First-principles data

PBEsol ΔSCF on r2SCAN+rVV10 geometries predicts that a Cl atom (bonded to Hf, and to 2 Mo of the surface) of intact adsorbed HfCl4 on adsorbate-free Mo (110) facet (at a coverage of 0.89/nm²) (remark: not checked against measurements) has a core-level Cl 2p3/2 binding-energy shift (relative to Cl bonded to Hf in gaseous HfCl4, after adding the adsorbate-free surface's work function) of -1.83 eV.